First-principles data

Mg3Lu2ScN3O3 (C2/m) | DFT-HSE06 | elastic-constant Debye temperature TD 653.1 K
CrLiO4Rb (P63) | evGW@r²SCAN | computed largest energy gap near the Fermi level 7.346 eV | computed highest occupied to lowest unoccupied eigenvalue gap 7.346 eV